Calculated properties

Formula & Case & Theory & Remark & Result \\
\hline
an O vacancy with 2 Al in place of Hf and Zr beside it near the interface of orthorhombic Hf0.5Zr0.5O2(100) on amorphous SiO2 & 0.3 Å into the orthorhombic Hf0.5Zr0.5O2 from interface 1 & hybrid DFT (HSE06) & one site in one model; involves a charge at which the stack's own anions bond to each other; this method missed its lab check & thermodynamic transition level (+2/0) with respect to the valence band maximum of orthorhombic Hf$_{0.5}$Zr$_{0.5}$O$_{2}$ 1.53 eV \\
O atom in an interstitial position near the boundary between orthorhombic Hf$_{0.5}$Zr$_{0.5}$O$_{2}$(100) and amorphous Al$_{2}$O$_{3}$ & 0.6 Å into the orthorhombic Hf0.5Zr0.5O2 from interface 1, bonded to 1 Al + 1 Hf + 1 O + 1 Zr at charge +2, bonded to 1 Al + 1 Hf + 1 Zr at charge -2 & DFT (r2SCAN) & one site in one model; a metastable level in HSE06; the defect moves or rebonds away from this site; the same calculation in HSE06 missed its lab check & thermodynamic transition level (+2/+1) with respect to the valence band maximum of orthorhombic Hf$_{0.5}$Zr$_{0.5}$O$_{2}$ 0.58 eV; thermodynamic transition level (0/-1) with respect to the valence band maximum of orthorhombic Hf$_{0.5}$Zr$_{0.5}$O$_{2}$ 1.75 eV; thermodynamic transition level (-1/-2) with respect to the valence band maximum of orthorhombic Hf$_{0.5}$Zr$_{0.5}$O$_{2}$ 1.43 eV \\